{"compound": "β-ZrF4(100) with one added ZrF4 unit", "system": "reaction ZrBr3* + F* + HBr(g) → ZrBr4* + HF(g) at the added Zr atom (originally bonded to 6 F), in-plane supercell area: 1.54 nm2", "method": "rev-vdW-DF2//r²SCAN+rVV10", "remark": "not checked against measurements; a state may be metastable", "reaction energy of the ligand's uptake [eV]": 0.39}
{"compound": "ScF3(100), fivefold site", "system": "reaction Sc(N2H4)* + N2H4(g) → Sc(N2H4)2* at a top Sc atom (originally bonded to 5 F), in-plane supercell area: 1.62 nm2", "method": "rev-vdW-DF2//r²SCAN+rVV10", "remark": "not checked against measurements; a state may be metastable; includes a rearrangement of the surface", "reaction energy of the ligand's uptake [eV]": -0.90}
{"compound": "fluorinated (-111) surface of monoclinic HfO2 with 18.3 F atoms per nm²", "system": "reaction Hf(C2H5)3* + F* + Zn(C2H5)2(g) → Hf(C2H5)4* + ZnF(C2H5)(g) at a top Hf atom (originally bonded to 6 F; already out on the surface, 6.3 Å from its lattice site), rebuilt surface, 1.31 nm² simulation cell", "method": "rev-vdW-DF2//r²SCAN+rVV10", "remark": "not checked against measurements; includes a rearrangement of the surface; the surface has many rebuilt forms, and lower ones may exist; the surface is metastable, as it has a lower form", "reaction energy of the ligand's uptake [eV]": 1.79}
{"compound": "GaF3(01-12), fivefold site", "system": "reaction GaH* + F* + H2(g) → GaH2* + HF(g) at a top Ga atom (originally bonded to 5 F), in-plane supercell area: 2.01 nm2", "method": "ωB97M-V//r²SCAN+rVV10", "remark": "not checked against measurements; a state may be metastable", "reaction energy of the ligand's uptake [eV]": 1.29}
{"compound": "α-AlF3(01-12) plus one AlF3 unit", "system": "reaction Al(THF)* + THF(g) → Al(THF)2* at the added Al atom (originally bonded to 5 F), in-plane supercell area: 1.92 nm2", "method": "rev-vdW-DF2//r²SCAN+rVV10", "remark": "not checked against measurements; a state may be metastable", "reaction energy of the ligand's uptake [eV]": -1.50}
{"compound": "(001)-oriented SnF4 surface", "system": "reaction Sn* + DME(g) → Sn(DME)* (DME = 1,2-dimethoxyethane) at a top Sn atom (originally bonded to 6 F), in-plane supercell area: 1.65 nm2", "method": "HSE06-D3(BJ)//r²SCAN+rVV10", "remark": "not checked against measurements", "reaction energy of the ligand's uptake [eV]": -0.97}
{"compound": "(110)-oriented CuCl surface", "system": "reaction Cu* + dmpe(g) → Cu(dmpe)* (dmpe = 1,2-bis(dimethylphosphino)ethane) at a top Cu atom (originally bonded to 3 Cl), in-plane supercell area: 1.60 nm2", "method": "ωB97M-V//r²SCAN+rVV10", "remark": "not checked against measurements; the whole slab distorted, so it may not be the real surface", "reaction energy of the ligand's uptake [eV]": -2.60}
{"compound": "bare (110) surface of rutile TiO2", "system": "reaction Ti(SCH3)* + CH3SH(g) → Ti(SCH3)2* + H* (on O) at a top Ti atom (originally bonded to 5 O), in-plane supercell area: 1.15 nm2", "method": "rev-vdW-DF2//r²SCAN+rVV10", "remark": "not checked against measurements; a state may be metastable; sensitive to the slab's thickness", "reaction energy of the ligand's uptake [eV]": -0.28}
{"compound": "clean (010) facet of β-Ga2O3", "system": "reaction Ga(tfac)* + Htfac(g) → Ga(tfac)2* + H* (on O) (tfac = trifluoroacetylacetonate) at a top Ga atom (originally bonded to 3 O), in-plane supercell area: 1.37 nm2", "method": "HSE06-D3(BJ)//r²SCAN+rVV10", "remark": "not checked against measurements; a state may be metastable; crowded by its periodic images; the surface is metastable, as it has a lower form", "reaction energy of the ligand's uptake [eV]": -2.34}